| Compound | Symmetry | Theory | Formation energy [eV/atom] |
|---|---|---|---|
| O32 Sc23 V1 | P4/mmm | DFT-r2SCAN | -3.42 |
| In9 K1 Ni2 | P6/mmm | DFT-r2SCAN | -0.20 |
| Mn3NF3 | Pm-3m | r2SCAN+U | -1.96 |
| Lu1 O2 Tl1 | R-3m | DFT-r2SCAN | -2.56 |
| NaZr2(PO4)3 | R-3c | r2SCAN+rVV10 | -2.97 |
| Mg2 Ni1 O4 | Imma | r2SCAN+U | -2.03 |
| Na2 Pd1 S2 | Cmc2$_{1}$ | DFT-r2SCAN | -1.01 |
| Hf2 N4 Zr3 | P-3m1 | DFT-r2SCAN | -1.73 |
| MgHf3S6 | I41/amd | r2SCAN+rVV10 | -1.73 |
| PbGeTe2 | R3m | r2SCAN+rVV10 | -0.23 |
| Ge1 O4 Ti1 | I4$_{1}$md | DFT-HSE06 | -2.40 |
| Be4 Ge3 O10 | Pmn2$_{1}$ | DFT-r2SCAN | -2.30 |